| crystal | space group | system | theory | remark | result |
|---|---|---|---|---|---|
| LiAgBeSiTe4 | #82 | - | r2SCAN meta-GGA | - | electronic permittivity by r2SCAN 7.79 |
| InGaTeSe | #160 | - | r2SCAN meta-GGA | - | bulk modulus 19 GPa |
| Ca2AuO3 | #12 | - | r²SCAN with independent particles and HSE06's gap, at 589 nm | - | birefringence at 589 nm, if that lies below the direct gap 1.583; refractive index at 589 nm, if that lies below the direct gap 3.01 |
| Cs2Li3VO4 | #72 | temperature: 300 | r²SCAN+U | - | share of the heat-carrying phonons' scattering that is by four-phonon collisions in r2SCAN+U at 300 K 14 %; free path beyond which half of the heat is carried at 300 K by the Boltzmann equation in r2SCAN+U 5.0 nm |
| AgIn2AlO5 | #187 | - | HSE06 hybrid DFT | - | calculated least direct gap 3.36 eV; calculated band gap with spin-orbit coupling 2.35 eV |
| Ca2LuS3 | P-3m1 | - | r2SCAN meta-GGA | - | shear modulus 52 GPa; Young's modulus 127 GPa |
| Mg13GeO12 | #166 | - | r2SCAN meta-GGA | - | bulk modulus 151 GPa |
| Rb4O | #139 | (105) face | r²SCAN+rVV10 | - | surface energy 0.16 J/m² |
| NbSiO4 | #141 | - | r2SCAN meta-GGA | without scattering by spins | lattice thermal conductivity along a at 300 K by the Boltzmann equation in r2SCAN 17.94 W/(m K); lattice thermal conductivity along b at 300 K by the Boltzmann equation in r2SCAN 17.94 W/(m K); lattice thermal conductivity along c at 300 K by the Boltzmann equation in r2SCAN 27.94 W/(m K); mean lattice thermal conductivity with one isotope of each element at 300 K by the Boltzmann equation in r2SCAN 21.32 W/(m K); lattice thermal conductivity in its best direction at 300 K by the Boltzmann equation in r2SCAN 27.94 W/(m K) |
| GaGeAsTe | R3m | temperature: 300 | r²SCAN+rVV10 | - | lattice thermal conductivity in its best direction at 300 K by the Boltzmann equation in r2SCAN 24.47 W/(m K); mean lattice thermal conductivity with one isotope of each element at 300 K by the Boltzmann equation in r2SCAN 17.89 W/(m K); share of the heat-carrying phonons' scattering that is by four-phonon collisions at 300 K by the Boltzmann equation in r2SCAN 9.0 %; free path beyond which half of the heat is carried at 300 K by the Boltzmann equation in r2SCAN 145.2 nm; lattice thermal conductivity along a at 300 K by the Boltzmann equation in r2SCAN 24.47 W/(m K); lattice thermal conductivity along b at 300 K by the Boltzmann equation in r2SCAN 24.47 W/(m K) |
| SmNiB3C | #121 | - | r2SCAN meta-GGA | - | density 7.08 g/cm³; energy above competing phases 97 meV/atom; states at Fermi level 0.32 per eV per atom |
| Ta2W3Si10 | #139 | - | r²SCAN+rVV10 | - | formation energy -0.36 eV per atom |